single cobalt adatom on Ru(0001) whose surface layer is a quarter Bi | GGA-PBEsol (remark: the same calculation in r2SCAN+rVV10 missed its lab check on metal adatoms; the clean slab's structure differs between functionals; the added element's arrangement is assumed; one such structure, met by chance) | adsorption energy from the free atom, once it has entered or rearranged the surface -6.758 eV
single Ir adatom at an A step (with a square microfacet) of Al(111) | r²SCAN+rVV10 (remark: this method missed its lab check on metal adatoms; one such structure, met by chance) | adsorption energy from the free atom, once it has entered or rearranged the surface -9.244 eV
single Co adatom on bare rutile TiO2(110) | r²SCAN+rVV10 (remark: this method missed its lab check on metal adatoms; may depend on the cell and k-mesh; depends on the slab's thickness; one such structure, met by chance) | adsorption energy from the free atom, once it has entered or rearranged the surface -3.368 eV
a single Nb adatom at a B step (with a triangular microfacet) of Ti(0001) | GGA-PBEsol (remark: the same calculation in r2SCAN+rVV10 missed its lab check on metal adatoms; the program warned about an electronic state; one such structure, met by chance) | adsorption energy from the free atom, once it has entered or rearranged the surface -7.405 eV
single cobalt adatom on Cu(100) whose surface layer is a quarter W | GGA-PBEsol (remark: the same calculation in r2SCAN+rVV10 missed its lab check on metal adatoms; a lower site may have been missed; the added element's arrangement is assumed; one such structure, met by chance) | adsorption energy from the free atom, once it has entered or rearranged the surface -6.124 eV